crystal, space group, system, functional, remark, step dipole per period along the edge (positive values lower the work function) [D]
CoSi2, -, "type A step (close-packed edge, {100}-type riser) between (111) terraces, CaF2-type, no reconstruction, vicinal (112) with 8.7 Å wide terraces ending in a complete Si-Co-Si trilayer, step one trilayer high, 2nd-lowest-energy edge (PBEsol, mid-range μ), stoichiometric, minimum edge CN = 5 on Si", RPBE on rescaled PBEsol geometries, such dipoles came out smaller than the few measured ones, 0.255
Ta, "Im-3m, #229", "ledge along [001] on the (110)-oriented surface, unreconstructed, monatomic step, from vicinal (210), terrace width 7.0 Å", RPBE on rescaled PBEsol geometries, such dipoles came out smaller than the few measured ones, 0.447
NiSi2, -, "type A step (close-packed edge, {100}-type riser) between (111) terraces, fluorite-type, no reconstruction, one-trilayer-high step from the (112) vicinal surface, 8.8 Å wide terraces with full Si-Ni-Si termination, edge termination ranked third in stability by PBEsol at the midpoint of the chemical potential range, minimum coordination number 4 (on Ni), Si-deficient by 1 atom per period with respect to the crystal and its terraces", LDA on rescaled PBEsol geometries, "rough, as it depends on the slab's thickness; such dipoles came out smaller than the few measured ones", 0.006
RuAl, Pm-3m, "step along [010] on the Al-ended (100) surface, unreconstructed, one layer high, from the vicinal (301) surface with terraces 8.9 Å wide, second lowest-energy edge termination in PBEsol at midway chemical potentials, whose least coordinated atom is Al with 8 neighbours, with 0.5 fewer Al atoms per period than the crystal and its terraces would have", PBEsol, such dipoles came out smaller than the few measured ones, -0.613